AgAl4Ga3Sr2 (P-4m2, #115)
functional: r²SCAN
CIELAB lightness: 80
CIELAB a* (+ red, − green): 0.00
b* coordinate in CIELAB colour space: -2
chroma in the CIE L*a*b* colour space: 2

F6GaLu (Fm-3m, #225)
functional: r²SCAN
E above hull: 32 meV atom⁻¹
E_coh: 5.17 eV/atom
density ρ: 4.61 g/cc